Crystal	Space group	Case	Method	Remark	Result
the reaction MoI2* + H* → MoI* + HI* on Si-terminated hexagonal MoSi2(10-11)	-	-	harmonic transition-state theory on optB88-vdW//rev-vdW-DF2	the same calculation in rev-vdW-DF2 missed its lab check on barriers; the saddle is only one stage's, and another may be higher; DFT didn't follow the whole path	log10 of the forward reaction rate per site in s⁻¹ at unit coverages and 200 °C -2.7; log10 of the forward reaction rate per site in s⁻¹ at unit coverages and 300 °C 0.1; log10 of the forward reaction rate per site in s⁻¹ at unit coverages and 400 °C 2.0; log10 of the reverse rate coefficient in s⁻¹ per surface site at 300 °C, for unit coverages of the reacting species 11.2
Zn-doped, O-deficient tetragonal Hf₀.₅Zr₀.₅O₂ (P42/nmc) with Zn on 3.12% of cation sites and compensating vacancies on 1.56% of O sites	-	0% biaxial strain relative to the polar phase's (111) plane, lowest-energy orientation for this phase, one Zr₁₆Hf₁₅ZnO₆₃ SQS cell	r2SCAN+rVV10	not checked against measurements	shortest cell edge in the pseudocubic setting 5.071 Å; length of the middle pseudocubic axis 5.072 Å; longest cell edge in the pseudocubic setting 5.190 Å
amorphous InGaZnO4	-	O atom (bonded to 2 In and 1 Ga at 1.80 to 2.13 Å), defect-free, quenched sample 5	r2SCAN with semicore states	such values missed their lab check; a learned potential made the glass; the sign means little, as η is near 1	¹⁷O quadrupole coupling constant (C_Q) 4.46 MHz
HF₂⁻-mediated Al–O bond cleavage in the Al(OH)₂(H₂O)-OSi(OH)₃ cluster model of aluminum silicate in aqueous solution	-	pathway with the entering group first bound to the metal, at 1 M etchant with 3 more explicit waters	PBE0-D3(BJ)/SMD//B3LYP-D4	this method missed its lab check; includes the metal's uptake of water; the metal may hold too few waters; forms with a further bridge, which can be much lower, were left out	Gibbs energy change ΔG for forming the prereaction complex from the separated reactants at 25 °C -21.6 kJ mol⁻¹; Gibbs free energy difference ΔG at 25 °C of transition state 1 (Al-F formation accompanied by H transfer) with respect to the sum of the isolated reactants 4.8 kJ mol⁻¹; ΔG(INT1) at 25 °C relative to separated reactants (scissile bond intact, incoming non-water ligand coordinated to the metal) -57.1 kJ mol⁻¹; Gibbs free energy of TS2 (Al–F bond formation) relative to the separated reactants at 25 °C -26.4 kJ mol⁻¹; free energy of intermediate 2, with the bond unbroken and a new non-aqua ligand on the metal centre, relative to the isolated reactants at 25 °C -87.3 kJ mol⁻¹; G(TS3, 3 H transfers) − ΣG(isolated reactants) at 25 °C -30.1 kJ mol⁻¹
the reaction CH3CCH3* → CH3CCH2* + H* on Si/Ti-terminated C54-TiSi2(131) (axes a < b < c)	-	-	rev-vdW-DF2	-	TS C···H distance (bond cleavage) 1.71 Å; transition-state imaginary-mode wavenumber with immobile slab atoms, sign dropped 790 cm⁻¹; net QTAIM charge on the adsorbate in the transition state -1.23 e; ZPE correction to the forward barrier -0.13 eV
wurtzite GaN	P6₃mc	Si at the N position, N↑ − N↓ equivalent to 1 μB at q = +2 and 2 μB at q = +1, higher-lying local minimum at q = +2	HISS	one charge is never the lowest (negative U); the same atoms are lower as another defect	mass-weighted lattice relaxation ΔQ between the +2 and +1 charge states 1.83 amu^½ Å; maximum ionic displacement between the +2 and +1 charge states 0.15 Å
Ru(EtCp)2 adsorbed on Ru(0001) precovered with 5.0 H per nm²	-	lateral cell area: 1.59 nm²	optB88-vdW//rev-vdW-DF2	the same calculation in rev-vdW-DF2 missed its lab check on clean surfaces; the search may have missed a lower arrangement of the layer	surface binding energy of the adsorbate, Eb (negative if bound) -1.45 eV; adsorption energy penalty vs. the clean surface (positive = weaker binding) 0.01 eV
H-adsorbed NiAl(110) (θ = 8.7 H/nm², initially adsorbate-free surface)	-	removal of one surface atom as Ni(g), A = 0.92 nm² per surface cell	r2SCAN+rVV10	not checked against measurements; an upper bound	removal energy at the easiest site found, with any ligands taken from the surface 5.51 eV
Br-doped 2H-WS₂ (P63/mmc) with 1% of S sites substituted (3.7×10²⁰ cm⁻³)	-	ordered uncharged dopants in a bulk layered crystal, r2SCAN+rVV10-optimized lattice of the undoped material, spin-orbit effects ignored	LAK on r2SCAN+rVV10 geometries	not checked against measurements; its carriers are neither clearly free nor bound	EV(doped) − EV(undoped) with the host cores aligned -0.015 eV; valence-band-edge spectral weight after doping 99 %; proportion of the VBM wavefunction residing on Br 0.1 %; energy of the minority-spin valence band edge relative to the majority-spin edge 0.015 eV
gas-phase reaction Mo(PhEt)(CO)3 → Mo(PhEt)(CO)2 + CO	-	PhEt: ethylbenzene	ωB97M-V//PBE0-D3(BJ)	this method missed its lab check	bond dissociation enthalpy at 298 K 204.0 kJ mol⁻¹; ΔG_rxn at 298 K and 1 bar 157 kJ mol⁻¹; ΔG_rxn at 500 K and 1 bar 124 kJ mol⁻¹; ΔG_rxn at 700 K and 1 bar 92 kJ mol⁻¹
ion-pair production in the gas phase (e + RuF(CO)₂ → CO⁺ + RuF(CO)⁻ + e)	-	-	PBE0-D3(BJ)//ωB97X-D3(BJ)	not checked against measurements	minimum energy thermochemically required for the reaction at 0 K 14.12 eV
CN_Se defect in free-standing single-layer 2H-WSe₂	-	-	hybrid DFT (HSE06)	-	q at EF = E_VBM + Eg/2 0.00 e; upper limit of the stable charge-state range 1 e; most negative stable charge state -1 e
gas-phase dissociative ionization e⁻ + YH(vinyl)2 → Y(vinyl)2 + H⁺ + 2 e⁻	-	-	B2GP-PLYP-D3(BJ)//ωB97X-D3(BJ)	not checked against measurements	minimum energy thermochemically required for the reaction at 0 K 16.59 eV
La–W pair (neutral atoms, isolated)	-	b = 0 trajectory on the lowest electronic state found, as a function of relative translational energy	scalar-relativistic PBE0	not checked against measurements; lacks spin-orbit coupling, which matters here	minimum approach distance at an energy of 1 eV 1.871 Å; minimum approach distance at an energy of 3 eV 1.812 Å; minimum approach distance at an energy of 10 eV 1.674 Å; minimum approach distance at an energy of 30 eV 1.489 Å; minimum approach distance at an energy of 100 eV 1.243 Å; minimum approach distance at an energy of 300 eV 1.005 Å
alpha-Al₂O₃	R3̄c	Nb at the Al position, charge state +2, free-carrier scattering neglected, defect concentration 1 × 10²⁰ cm⁻³, directionally averaged	PBEsol (partly with r2SCAN force constants) + T-matrix and Boltzmann transport	the same calculation in r2SCAN missed its lab check on dopants that give free carriers; the defect's scattering is probably a little low; may not be converged in the phonon mesh	lattice thermal conductivity κL at 300 K including only the force-constant perturbation of the defect 29.8 W m-1 K-1
the gas-phase ligand exchange Ir(acac)(CO)2 + BCl3 → IrCl(CO)2 + BCl2OC(CH3)(CHC(CH3)(O))	-	acac: acetylacetonate	PBE0-D3(BJ)//ωB97X-D3(BJ)	not checked against measurements	enthalpy of the singlet transition state for step 2 of 2 relative to the separated reactants at 298 K -11.9 kJ mol⁻¹
methyl-functionalized amorphous SiO₂ (model of SiOCH) with 2.8 Si-CH₃/nm² and 1.4 OH/nm²	-	reaction O-H* + acetone → O-(acetone·H)*, slab cell with a surface area of 1.45 nm²	rev-vdW-DF2//r2SCAN+rVV10	r2SCAN+rVV10 missed its lab check on barriers; one patch of a glass that a learned potential made; the slab may have a lower form	transition-state energy relative to the adsorbed state 1.75 eV; saddle-point energy relative to the isolated reactants 0.96 eV
the gas-phase reaction Li(OAc) → Li + OAc	-	-	ωB97M-V//PBE0-D3(BJ)	not checked against measurements	bond dissociation enthalpy at 298 K 514.1 kJ mol⁻¹; ΔG_rxn at 298 K and 1 bar 477 kJ mol⁻¹; ΔG_rxn at 500 K and 1 bar 452 kJ mol⁻¹; ΔG_rxn at 700 K and 1 bar 426 kJ mol⁻¹
HF-induced Si–C bond rupture in Si(OH)₂F-CH₂SiH₃ (a molecular model of SiC or SiCO) in aqueous media	-	plus 3 explicit H2O, etchant conc. 1 M, proceeding associatively on a path other than the lowest found	ωB97M-V/C-PCM//B3LYP-D4	this method missed its lab check	ΔG‡ at 25 °C (maximum rise in G from the reactants or any prior minimum) 160.0 kJ mol⁻¹
HfZrO₄	Pc	Au at the Hf position, chemically ordered alloy, most stable configuration at every charge state	hybrid DFT (HSE06)	not checked against measurements	ΔEf (q = +1, EF = E_VBM) at a hydrostatic volume change ΔV/V0 = -1.5% 60 meV; ΔEf (q = +1, EF = E_VBM) at a hydrostatic volume change ΔV/V0 = +1.5% -80 meV; change in defect formation energy at -2% biaxial strain in the (001) plane for charge state +1, with the Fermi level at the VBM 86 meV; change in defect formation energy at +2% biaxial strain in the (001) plane for charge state +1, with the Fermi level at the VBM -214 meV; formation energy relative to the unstrained crystal at -1% strain under [100] uniaxial stress, charge +1, Fermi energy at the valence band edge 80 meV; formation energy relative to the unstrained crystal at +1% strain under [100] uniaxial stress, charge +1, Fermi energy at the valence band edge -94 meV
the reaction SiCH3* → CH3* + Si* on Co/Si-terminated CoSi(100) precovered with 7.7 O per nm²	-	1.17 nm² cell	r2SCAN+rVV10//rev-vdW-DF2	not checked against measurements; the surface itself rearranges; the energy of spin polarization is rev-vdW-DF2's; the layer rearranges into a lower form than its reference; the layer has a lower arrangement that the search missed; the slab's lower magnetic state isn't used	energy change of the surface reaction, each species adsorbed on its own 0.06 eV
4H-SiC	-	Au at the Si position, h configuration on the Si sublattice, M(q = +1) = 2 μ_B, M(q = 0) = 3 μ_B	DD-r2SCAN	from an extrapolated curve; such barriers missed their lab check, and real ones can be far lower	ΔEb for hole capture, q = 0 (classical, from potential energy curves along the configuration coordinate) 0.16 eV
gas-phase reaction Zr(vinyl)Cl3 → ZrHCl3 + C2H2	-	-	PBE0-D3(BJ)	-	size of the imaginary frequency along the reaction coordinate at the transition state 54 cm⁻¹; C···H separation in the TS structure for the bond undergoing scission 2.147 Å; Zr···C separation in the TS structure for the bond undergoing scission 2.589 Å; r‡(Zr···H), forming 1.835 Å
(2,4-dimethylpentadienyl)(ethylcyclopentadienyl)ruthenium adsorbed on amorphous Si3N4 with 4.3 NH2 and 4.3 NH per nm²	-	intact molecule, surface coverage 0.86 nm^-2	r2SCAN+rVV10	one small patch, and a learned potential made the glass; the surface is metastable, as it has a lower form	Q_Bader(adsorbate), net 0.00 e; adsorption-induced change in vacuum level, ΔE_vac -0.21 eV